We ran PBEsol on Sr_K (site 2 of 2) in rhombohedral K2PbHgCl6 in R3, no. 146 (sublattice concentration 1/6) and found that its total spin magnetic moment of the cell is 0.989 μ_B and its maximum spin magnetic moment on a single atom is 0.367 μ_B.
When Mo_Ni in trirutile NiTa2O6 (sublattice concentration 1/4) is calculated with AM05, the total spin magnetic moment of the cell is 7.908 μ_B and the maximum spin magnetic moment on a single atom is 2.124 μ_B.
When As substituting for Li in ferroelectric LiNbO3 in R3c (1 in 8) is calculated with BEEF-vdW (remark: doubtful), the total spin magnetic moment of the cell is 2 μ_B.
We ran optB88-vdW on Sn_Bi in rhombohedral SrBi2Al2O7 in R32, no. 155 (sublattice concentration 1/8) and found that its total spin magnetic moment of the cell is 1 μ_B and its maximum spin magnetic moment on a single atom is 0.466 μ_B.
We ran r2SCAN+rVV10 on P_Te (site 1 of 3) in trigonal Ga4Al4Te3Se5 in P3m1, no. 156 (sublattice concentration 1/9) (remark: doubtful: the moment doesn't fit the electron count, so bands are partly filled on this k-mesh) and found that its total spin magnetic moment of the cell is 0.772 μ_B and its maximum spin magnetic moment on a single atom is 0.164 μ_B.
We ran HLE16 on In_Ni in rhombohedral BaNi2As2O8 in R-3, no. 148 (sublattice concentration 1/8) and found that its total spin magnetic moment of the cell is 13 μ_B and its maximum spin magnetic moment on a single atom is 1.501 μ_B.
We ran r²SCAN on neutral Lu_i in monoclinic Lu2ZnO4 in C2/m, no. 12 (28 atoms/cell) and found that its total spin magnetic moment of the cell is 1 μ_B and its maximum spin magnetic moment on a single atom is 0.062 μ_B.
We ran HSE06 on P_S in rhombohedral GdTlS2 in R-3m, no. 166 (doped with 12.5% phosphorus) (remark: doubtful) and found that its total spin magnetic moment of the cell is 27.5 μ_B and its maximum spin magnetic moment on a single atom is 6.866 μ_B.
When Cl_O in rhombohedral Ba2LaRuO6 in R-3, no. 148 (sublattice concentration 1/18) is calculated with PBEsol (remark: not the ground state), the total spin magnetic moment of the cell is 8 μ_B and the maximum spin magnetic moment on a single atom is 1.549 μ_B.
We ran rVV10 on N_S (site 2 of 2) in orthorhombic SeS in P2_12_12_1, no. 19 (sublattice concentration 1/16) and found that its total spin magnetic moment of the cell is 1 μ_B and its maximum spin magnetic moment on a single atom is 0.224 μ_B.
We ran HSE06 on Fe_Si (site 2 of 4) in triclinic Sn4Si4C5Ge3 in P1, no. 1 (sublattice concentration 1/8) (remark: doubtful) and found that its total spin magnetic moment of the cell is 2.482 μ_B.
When K substituting for Rb in RbUO3 in Pm-3m (1 in 7) is calculated with LDA+U, the total spin magnetic moment of the cell is 7 μ_B and the maximum spin magnetic moment on a single atom is 0.854 μ_B.
We ran MS-PBEl on Re_Zr in tetragonal ZrO2 (sublattice concentration 1/16) and found that its total spin magnetic moment of the cell is 0.999 μ_B and its maximum spin magnetic moment on a single atom is 0.819 μ_B.
When neutral V_P (3-fold site) in monoclinic SrP4 in P2_1/c, no. 14 (30 atoms/cell) is calculated with PBEsol, the total spin magnetic moment of the cell is 1 μ_B and the maximum spin magnetic moment on a single atom is 0.181 μ_B.
We ran r2SCAN+D3(BJ)-ATM on neutral V_Ba in orthorhombic BaLaNO in Pmc2_1, no. 26 (32 atoms/cell) (remark: doubtful: it relaxed to a cell whose proportions differ from the given one's by over 8%) and found that its total spin magnetic moment of the cell is 2 μ_B and its maximum spin magnetic moment on a single atom is 0.599 μ_B.
We ran r2SCAN+rVV10 on neutral V_Ti (5-fold site) in monoclinic Ti3SiO8 in Cm, no. 8 (36 atoms/cell) and found that its total spin magnetic moment of the cell is 4 μ_B and its maximum spin magnetic moment on a single atom is 1.413 μ_B.
When neutral V_As (site 4 of 5) in monoclinic InAl7PAs7 in Cm, no. 8 (32 atoms/cell) is calculated with r²SCAN (remark: doubtful: the moment doesn't fit the electron count, so bands are partly filled on this k-mesh), the total spin magnetic moment of the cell is 0.889 μ_B and the maximum spin magnetic moment on a single atom is 0.099 μ_B.
We ran HSE06 on neutral H_i in tetragonal K2GeCl6 in I4/m, no. 87 (36 atoms/cell) and found that its total spin magnetic moment of the cell is 1 μ_B and its maximum spin magnetic moment on a single atom is 0.268 μ_B.
We ran LDA+U on Zn substituting for Ti in tetragonal SrTiO3 in I4/mcm (1 in 8) (remark: doubtful: the moment doesn't fit the electron count, so bands are partly filled on this k-mesh) and found that its total spin magnetic moment of the cell is 1.074 μ_B and its maximum spin magnetic moment on a single atom is 0.118 μ_B.
When neutral V_Pd (site 2 of 2) in tetragonal CrPtPd6 in P4/mmm, no. 123 (32 atoms/cell) is calculated with HSE06 (remark: doubtful), the total spin magnetic moment of the cell is 7.996 μ_B.
When As_S (next to 3 Pb and 2 Sn) in orthorhombic Pb3SnS4 in Amm2, no. 38 (sublattice concentration 1/12) is calculated with LDA (remark: doubtful), the total spin magnetic moment of the cell is 0.003 μ_B and the maximum spin magnetic moment on a single atom is 0.000 μ_B.
When P_O in orthorhombic H2MnOCl2 in Pnma, no. 62 (doped with 12.5% phosphorus) is calculated with r²SCAN, the total spin magnetic moment of the cell is 39 μ_B.
We ran LDA on neutral V_K in orthorhombic RbKAuSb in Ama2, no. 40 (32 atoms/cell) (remark: doubtful) and found that its total spin magnetic moment of the cell is 0.009 μ_B and its maximum spin magnetic moment on a single atom is 0.001 μ_B.
We ran rVV10 on Br_O (site 5 of 5) in β-V2O5 (sublattice concentration 1/20) (remark: doubtful: the moment doesn't fit the electron count, so bands are partly filled on this k-mesh) and found that its total spin magnetic moment of the cell is 0.778 μ_B and its maximum spin magnetic moment on a single atom is 0.175 μ_B.
When Ag_Pb in a sheet of PbI2 (sublattice concentration 1/12) is calculated with HSE06, the total spin magnetic moment of the cell is 1 μ_B.
We ran PBEsol on C_B in tetragonal AlBAs2 in P-4m2, no. 115 (sublattice concentration 1/8) (remark: doubtful) and found that its total spin magnetic moment of the cell is 0.109 μ_B and its maximum spin magnetic moment on a single atom is 0.014 μ_B.
We ran PBEsol+SOC on neutral Ar_i in monoclinic Ba2CuSi2O7 in C2/c, no. 15 (24 atoms/cell) and found that its total spin magnetic moment of the cell is 1.996 μ_B, its maximum spin magnetic moment on a single atom is 0.593 μ_B and its maximum absolute site-resolved orbital moment m_orb is 0.140 μ_B.
We ran mBJ on B substituting for C in SrCO3 in Ama2 (1 in 6) and found that its total spin magnetic moment of the cell is 1 μ_B and its maximum spin magnetic moment on a single atom is 0.450 μ_B.
When neutral H_i in trigonal MoSTe in P3m1, no. 156 (36 atoms/cell) is calculated with rVV10, the total spin magnetic moment of the cell is 1 μ_B and the maximum spin magnetic moment on a single atom is 0.143 μ_B.
We ran r²SCAN on Rh_Ag in delafossite AgInO2 (sublattice concentration 1/7) and found that its total spin magnetic moment of the cell is 2 μ_B.
When Au_Mg (site 1 of 3) in orthorhombic Mg2ZnO3 in Cmmm, no. 65 (sublattice concentration 1/16) is calculated with r2SCAN+rVV10, the total spin magnetic moment of the cell is 1 μ_B and the maximum spin magnetic moment on a single atom is 0.526 μ_B.
We ran r²SCAN on Cd_Tl (8-fold site) in tetragonal Tl3CoCl5 in I4/mcm, no. 140 (sublattice concentration 1/12) and found that its total spin magnetic moment of the cell is 11 μ_B and its maximum spin magnetic moment on a single atom is 2.422 μ_B.